compound, symmetry, system, experiment, method, remark, result
TaWV2Se8, Imm2, "Sc substituting for V, 1 in 4", -, r2SCAN+D3(BJ)-ATM, -, density of states within about 0.4 eV of the Fermi energy 0.478 states/eV per atom; spin polarization near EF 29.24 %; total magnetic moment per cell 2.471 Bohr magnetons; largest on-site spin moment 0.975 Bohr magnetons
rhombohedral beta-CuCNS, -, "Te substituting for Cu (TeCu), substitution level 1/8", "CuCNS (β, R3m): optical gap = 3.6 eV (p-type, absorption edge at 345 nm, diffuse reflectance)", PBEsol0, doubtful, calculated largest energy gap near the Fermi level 1.800 eV